Relaxed structures from a DFT study of CH2 adsorbed on Al-terminated Al3Ti(110) precovered with 12.1 C per nm²

They can include metastable forms and reference structures, such as a clean host or a free molecule. Learned potentials proposed many of the starting structures, and made any amorphous part.

A slab (Al66C17Ti18), relaxed in rev-vdW-DF2 with the first 48 atoms held:
101
Lattice="10.842 0 0 -2.7105 12.9145 0 0 0 22.5" pbc="T T F"
Al 1.355 2.152 6
Al 4.066 2.152 6
Al 6.776 2.152 6
Al 9.487 2.152 6
Al -1.355 6.457 6
Al 1.355 6.457 6
Al 4.066 6.457 6
Al 6.776 6.457 6
Al -1.355 10.762 6
Al 1.355 10.762 6
Al 4.066 10.762 6
Al 6.776 10.762 6
Al 0 0 7.355
Ti 2.711 0 7.355
Al 5.421 0 7.355
Ti 8.132 0 7.355
Ti 0 4.305 7.355
Al 2.71 4.305 7.355
Ti 5.421 4.305 7.355
Al 8.132 4.305 7.355
Al 0 8.61 7.355
Ti 2.711 8.61 7.355
Al 5.421 8.61 7.355
Ti 8.131 8.61 7.355
Al 1.355 2.152 8.71
Al 4.066 2.152 8.71
Al 6.776 2.152 8.71
Al 9.487 2.152 8.71
Al -1.355 6.457 8.71
Al 1.355 6.457 8.71
Al 4.066 6.457 8.71
Al 6.776 6.457 8.71
Al -1.355 10.762 8.71
Al 1.355 10.762 8.71
Al 4.066 10.762 8.71
Al 6.776 10.762 8.71
Ti 0 0 10.066
Al 2.711 0 10.066
Ti 5.421 0 10.066
Al 8.132 0 10.066
Al 0 4.305 10.066
Ti 2.71 4.305 10.066
Al 5.421 4.305 10.066
Ti 8.132 4.305 10.066
Ti 0 8.61 10.066
Al 2.711 8.61 10.066
Ti 5.421 8.61 10.066
Al 8.131 8.61 10.066
Al 1.297 2.109 11.302
Al 4.008 10.749 11.33
Al 6.705 2.079 11.35
Al 3.943 2.184 11.424
Al 9.418 2.191 11.366
Al 6.702 6.416 11.424
Al 4.008 6.496 11.398
Al -1.416 10.774 11.408
Al 1.279 10.834 11.378
Al 6.723 10.782 11.393
C 9.49 4.346 11.545
Al 1.32 6.462 11.497
Al 9.418 6.525 11.544
Al 10.464 0.188 12.713
Al 5.242 8.555 12.728
Ti 5.545 4.094 12.846
Ti 2.634 8.971 12.85
Ti 0.241 4.072 12.879
Ti -0.169 12.782 12.872
Al 5.157 0.346 12.985
Al -0.107 8.578 12.978
Ti 8.05 8.966 12.966
Ti 5.154 12.546 12.973
Al 2.839 4.549 13.12
C 8.835 1.474 13.182
Al 8.321 4.126 13.229
C 6.855 5.51 13.29
C 3.781 7.296 13.285
C 1.436 11.566 13.334
C 3.681 1.599 13.433
C 4.241 10.232 13.365
C 6.904 11.377 13.435
C 1.237 5.709 13.458
C -1.485 7.27 13.466
C -1.217 10.297 13.49
Al 1.899 2.172 14.061
Al 7.164 1.916 14.277
Al 5.161 6.339 14.313
C 6.537 0.105 14.442
C 0.767 0.601 14.386
C 4.339 4.548 14.447
Al 7.747 6.819 14.427
C 6.481 8.301 14.376
C 1.358 8.742 14.431
C 9.831 4.052 14.54
Al -0.441 5.952 14.533
Al 2.23 7.012 14.487
Al 3.046 11.266 14.499
Al 10.104 2.095 14.581
Al 5.855 10.169 14.565
Al 0.434 10.434 14.593
Al -2.301 11.554 14.559
Al 4.455 2.668 14.922

A slab (Al66C17Ti18), relaxed in rev-vdW-DF2 with the first 48 atoms held:
101
Lattice="10.842 0 0 -2.7105 12.9145 0 0 0 22.5" pbc="T T F"
Al 1.355 2.152 6
Al 4.066 2.152 6
Al 6.776 2.152 6
Al 9.487 2.152 6
Al -1.355 6.457 6
Al 1.355 6.457 6
Al 4.066 6.457 6
Al 6.776 6.457 6
Al -1.355 10.762 6
Al 1.355 10.762 6
Al 4.066 10.762 6
Al 6.776 10.762 6
Al 0 0 7.355
Ti 2.711 0 7.355
Al 5.421 0 7.355
Ti 8.132 0 7.355
Ti 0 4.305 7.355
Al 2.71 4.305 7.355
Ti 5.421 4.305 7.355
Al 8.132 4.305 7.355
Al 0 8.61 7.355
Ti 2.711 8.61 7.355
Al 5.421 8.61 7.355
Ti 8.131 8.61 7.355
Al 1.355 2.152 8.71
Al 4.066 2.152 8.71
Al 6.776 2.152 8.71
Al 9.487 2.152 8.71
Al -1.355 6.457 8.71
Al 1.355 6.457 8.71
Al 4.066 6.457 8.71
Al 6.776 6.457 8.71
Al -1.355 10.762 8.71
Al 1.355 10.762 8.71
Al 4.066 10.762 8.71
Al 6.776 10.762 8.71
Ti 0 0 10.066
Al 2.711 0 10.066
Ti 5.421 0 10.066
Al 8.132 0 10.066
Al 0 4.305 10.066
Ti 2.71 4.305 10.066
Al 5.421 4.305 10.066
Ti 8.132 4.305 10.066
Ti 0 8.61 10.066
Al 2.711 8.61 10.066
Ti 5.421 8.61 10.066
Al 8.131 8.61 10.066
Al 6.614 2.07 11.284
Al -1.434 10.656 11.316
Al 1.313 10.735 11.262
Al 1.336 2.116 11.367
Al 9.303 2.207 11.403
Al 4.084 10.831 11.405
Al 3.922 2.106 11.479
Al 1.319 6.333 11.538
Al 6.655 6.454 11.454
Al 9.424 6.457 11.479
Al 3.977 6.56 11.504
Al 6.781 10.98 11.541
C 9.487 4.277 11.633
Ti 8.031 8.645 12.585
Ti 5.675 4.041 12.831
Al -0.117 8.546 12.815
Ti 2.663 9.014 12.843
Ti -0.057 12.508 12.816
Ti 7.889 0.183 12.881
Al 5.171 0.251 12.961
Al 2.808 4.38 12.969
Al 5.341 8.565 12.962
Al 10.689 0.624 13.069
C 7.218 2.615 13.127
C 1.612 11.314 13.147
Ti 0.042 3.836 13.294
Al 8.219 4.382 13.318
C 3.49 1.317 13.387
C 6.711 5.736 13.422
C 9.283 7.287 13.403
C 4.253 10.192 13.38
C 1.253 5.513 13.52
C 3.862 7.311 13.497
C 6.824 12.014 13.498
Al 8.428 10.904 13.994
C 0.417 2.035 14.318
C 4.267 4.22 14.302
C 1.169 8.712 14.323
C 6.991 9.05 14.274
C 6.539 0.094 14.4
Al 4.966 6.007 14.439
Al 2.144 7.005 14.411
Al 5.815 10.648 14.436
Al -0.432 6.133 14.475
Al 7.61 7.113 14.59
Al 3.079 11.237 14.583
C 9.58 4.411 14.718
C -0.891 11.916 14.658
Al 0.587 10.58 14.766
Al 1.979 1.003 14.947
Al 4.208 2.412 14.943
Al 7.038 1.86 15.001
Al 9.625 2.579 15.36

A slab (Al66C18H2Ti18), relaxed in rev-vdW-DF2 with the first 48 atoms held:
104
Lattice="10.842 0 0 -2.7105 12.9145 0 0 0 25" pbc="T T F"
Al 1.355 2.152 6
Al 4.066 2.152 6
Al 6.776 2.152 6
Al 9.487 2.152 6
Al -1.355 6.457 6
Al 1.355 6.457 6
Al 4.066 6.457 6
Al 6.776 6.457 6
Al -1.355 10.762 6
Al 1.355 10.762 6
Al 4.066 10.762 6
Al 6.776 10.762 6
Al 0 0 7.355
Ti 2.711 0 7.355
Al 5.421 0 7.355
Ti 8.132 0 7.355
Ti 0 4.305 7.355
Al 2.71 4.305 7.355
Ti 5.421 4.305 7.355
Al 8.132 4.305 7.355
Al 0 8.61 7.355
Ti 2.711 8.61 7.355
Al 5.421 8.61 7.355
Ti 8.131 8.61 7.355
Al 1.355 2.152 8.71
Al 4.066 2.152 8.71
Al 6.776 2.152 8.71
Al 9.487 2.152 8.71
Al -1.355 6.457 8.71
Al 1.355 6.457 8.71
Al 4.066 6.457 8.71
Al 6.776 6.457 8.71
Al -1.355 10.762 8.71
Al 1.355 10.762 8.71
Al 4.066 10.762 8.71
Al 6.776 10.762 8.71
Ti 0 0 10.066
Al 2.711 0 10.066
Ti 5.421 0 10.066
Al 8.132 0 10.066
Al 0 4.305 10.066
Ti 2.71 4.305 10.066
Al 5.421 4.305 10.066
Ti 8.132 4.305 10.066
Ti 0 8.61 10.066
Al 2.711 8.61 10.066
Ti 5.421 8.61 10.066
Al 8.131 8.61 10.066
Al 4.148 6.425 11.237
Al -1.344 6.44 11.298
Al 1.246 10.454 11.311
Al 3.987 10.895 11.305
Al 4.086 2.214 11.449
Al 6.84 2.289 11.399
Al 9.526 2.308 11.395
Al 1.517 6.364 11.374
Al 6.768 6.531 11.359
Al 6.857 10.774 11.42
Al 1.403 2.186 11.491
Al -1.311 10.696 11.548
C 9.482 4.398 11.614
C 2.276 11.831 12.149
Ti 0.49 12.731 12.667
Ti 8.42 0.426 12.798
Ti 5.692 4.433 12.777
Ti 8.334 8.244 12.768
Al 0.28 8.069 12.939
Ti 3.12 8.436 12.858
C 4.528 9.855 12.874
Al 5.753 0.519 13.011
Ti 0.259 4.39 13.008
C 7.113 12.029 13.061
Al 0.555 0.355 13.319
C 6.955 2.922 13.428
Al 8.25 4.697 13.421
C 6.792 6.194 13.367
C 1.237 6.26 13.444
C 4.111 1.455 13.54
C 0.924 2.385 13.633
Al 5.641 8.282 13.564
Al 3.152 5.714 13.655
Al 2.961 10.934 13.842
C -0.898 11.623 13.799
Al 2.849 2.886 13.929
Al 8.224 10.634 13.904
Al 5.649 10.97 14.102
C 1.684 9.379 14.156
C 4.322 12.515 14.299
C 4.03 7.365 14.404
C 4.29 4.326 14.466
C -1.178 8.176 14.494
Al 9.91 2.58 14.582
C 9.814 4.575 14.598
C 6.885 9.436 14.647
Al -0.099 9.989 14.616
Al 5.318 2.654 14.738
Al -0.209 6.349 14.92
Al 5.434 6.023 15.071
Al 7.483 1.437 15.176
Al 2.221 7.774 15.323
Al 7.835 7.938 15.454
C 6.83 6.52 16.43
H 7.461 5.638 16.643
H 6.42 6.884 17.388

A slab (Al66C18H2Ti18), relaxed in rev-vdW-DF2 with the first 48 atoms held:
104
Lattice="10.842 0 0 -2.7105 12.9145 0 0 0 25" pbc="T T F"
Al 1.355 2.152 6
Al 4.066 2.152 6
Al 6.776 2.152 6
Al 9.487 2.152 6
Al -1.355 6.457 6
Al 1.355 6.457 6
Al 4.066 6.457 6
Al 6.776 6.457 6
Al -1.355 10.762 6
Al 1.355 10.762 6
Al 4.066 10.762 6
Al 6.776 10.762 6
Al 0 0 7.355
Ti 2.711 0 7.355
Al 5.421 0 7.355
Ti 8.132 0 7.355
Ti 0 4.305 7.355
Al 2.71 4.305 7.355
Ti 5.421 4.305 7.355
Al 8.132 4.305 7.355
Al 0 8.61 7.355
Ti 2.711 8.61 7.355
Al 5.421 8.61 7.355
Ti 8.131 8.61 7.355
Al 1.355 2.152 8.71
Al 4.066 2.152 8.71
Al 6.776 2.152 8.71
Al 9.487 2.152 8.71
Al -1.355 6.457 8.71
Al 1.355 6.457 8.71
Al 4.066 6.457 8.71
Al 6.776 6.457 8.71
Al -1.355 10.762 8.71
Al 1.355 10.762 8.71
Al 4.066 10.762 8.71
Al 6.776 10.762 8.71
Ti 0 0 10.066
Al 2.711 0 10.066
Ti 5.421 0 10.066
Al 8.132 0 10.066
Al 0 4.305 10.066
Ti 2.71 4.305 10.066
Al 5.421 4.305 10.066
Ti 8.132 4.305 10.066
Ti 0 8.61 10.066
Al 2.711 8.61 10.066
Ti 5.421 8.61 10.066
Al 8.131 8.61 10.066
Al 4.154 6.446 11.221
Al 9.532 2.307 11.35
Al 1.522 6.436 11.347
Al -1.317 6.451 11.3
Al 6.826 6.513 11.316
Al 1.238 10.451 11.344
Al 6.843 10.716 11.316
Al 6.863 2.306 11.427
Al -1.322 10.691 11.423
Al 3.988 10.729 11.415
Al 4.076 2.203 11.453
Al 1.383 2.175 11.605
C 9.502 4.409 11.631
C 2.294 11.874 12.053
Ti 8.338 8.34 12.686
Ti 5.68 4.517 12.771
Ti 2.972 8.416 12.79
C 7.02 12.062 12.796
Ti 0.414 12.757 12.771
Al 0.221 8.202 12.905
Al 5.782 0.509 12.967
Ti 0.316 4.545 12.971
Ti 8.516 0.617 13.18
Al 5.631 8.13 13.235
C 6.979 3.075 13.335
Al 8.274 4.724 13.44
C 6.799 6.263 13.353
C 4.187 1.491 13.543
C 1.286 6.466 13.452
Al 3.161 5.758 13.608
C 1.044 2.574 13.682
Al 8.157 10.741 13.728
Al 2.803 11.001 13.848
Al 5.529 10.938 13.857
Al 0.309 0.534 13.957
Al 2.965 2.945 13.983
C 1.56 9.48 14.122
C -1.053 11.851 14.053
C 4.013 7.495 14.315
C 6.77 9.442 14.273
C 4.224 12.412 14.318
C 4.34 4.397 14.492
C -1.259 8.302 14.452
C -0.99 4.778 14.624
Al -0.223 10.133 14.618
Al 5.502 2.679 14.7
Al -0.601 2.916 14.85
C 9.402 1.215 14.903
Al -0.227 6.544 14.923
Al 5.391 6.134 15.066
Al 2.163 7.853 15.24
Al 7.7 8.019 15.275
Al 7.496 1.038 15.563
C 6.742 6.711 16.414
H 7.392 5.866 16.702
H 6.315 7.151 17.33

A slab (Al66C17Ti18), relaxed in rev-vdW-DF2 with the first 48 atoms held:
101
Lattice="10.842 0 0 -2.7105 12.9145 0 0 0 25" pbc="T T F"
Al 1.355 2.152 6
Al 4.066 2.152 6
Al 6.776 2.152 6
Al 9.487 2.152 6
Al -1.355 6.457 6
Al 1.355 6.457 6
Al 4.066 6.457 6
Al 6.776 6.457 6
Al -1.355 10.762 6
Al 1.355 10.762 6
Al 4.066 10.762 6
Al 6.776 10.762 6
Al 0 0 7.355
Ti 2.711 0 7.355
Al 5.421 0 7.355
Ti 8.132 0 7.355
Ti 0 4.305 7.355
Al 2.71 4.305 7.355
Ti 5.421 4.305 7.355
Al 8.132 4.305 7.355
Al 0 8.61 7.355
Ti 2.711 8.61 7.355
Al 5.421 8.61 7.355
Ti 8.131 8.61 7.355
Al 1.355 2.152 8.71
Al 4.066 2.152 8.71
Al 6.776 2.152 8.71
Al 9.487 2.152 8.71
Al -1.355 6.457 8.71
Al 1.355 6.457 8.71
Al 4.066 6.457 8.71
Al 6.776 6.457 8.71
Al -1.355 10.762 8.71
Al 1.355 10.762 8.71
Al 4.066 10.762 8.71
Al 6.776 10.762 8.71
Ti 0 0 10.066
Al 2.711 0 10.066
Ti 5.421 0 10.066
Al 8.132 0 10.066
Al 0 4.305 10.066
Ti 2.71 4.305 10.066
Al 5.421 4.305 10.066
Ti 8.132 4.305 10.066
Ti 0 8.61 10.066
Al 2.711 8.61 10.066
Ti 5.421 8.61 10.066
Al 8.131 8.61 10.066
Al 4.155 6.443 11.215
Al -1.319 6.448 11.29
Al 1.52 6.438 11.34
Al 6.833 6.512 11.326
Al 6.846 10.712 11.32
Al 6.859 2.301 11.422
Al 9.533 2.304 11.35
Al 1.236 10.447 11.351
Al -1.323 10.696 11.436
Al 3.982 10.728 11.413
Al 4.073 2.204 11.455
Al 1.386 2.168 11.611
C 9.509 4.407 11.632
C 2.285 11.88 12.051
Ti 8.332 8.349 12.669
Ti 5.683 4.523 12.764
Ti 2.951 8.42 12.771
C 7.016 12.046 12.809
Ti 0.411 12.761 12.773
Al 0.208 8.19 12.894
Al 5.779 0.504 12.971
Ti 0.321 4.544 12.971
Ti 8.513 0.602 13.172
Al 5.59 8.152 13.174
C 6.976 3.096 13.314
Al 8.29 4.722 13.431
C 6.856 6.33 13.439
C 1.28 6.457 13.443
C 4.196 1.505 13.542
Al 3.157 5.745 13.59
C 1.055 2.568 13.686
Al 8.147 10.724 13.748
Al 2.788 10.993 13.846
Al 0.303 0.519 13.95
Al 5.519 10.921 13.855
Al 2.975 2.951 13.998
C -1.059 11.835 14.046
C 1.537 9.473 14.105
C 6.758 9.399 14.225
C 3.986 7.492 14.297
C 4.218 12.399 14.319
C -1.285 8.268 14.435
C 4.369 4.412 14.518
C -0.981 4.766 14.624
Al -0.248 10.103 14.618
Al 5.522 2.687 14.697
C 9.399 1.21 14.893
Al -0.59 2.906 14.852
Al -0.235 6.538 14.93
Al 5.367 6.166 15.047
Al 7.593 7.797 15.126
Al 2.142 7.844 15.22
Al 7.5 1.023 15.563
